[HSE06] CsCuF₆ [R3̄, #148], +1.5% biaxial strain in the (10-10) plane, other dimensions held: theoretical smallest direct gap = 2.950 eV, energy relative to the unstrained cell = 0.675 meV/atom, mean in-plane stress, positive in tension = 0.406 GPa
[PBEsol] In₅PSb₄ [R3m, #160]: volume = 32.6 Å³/atom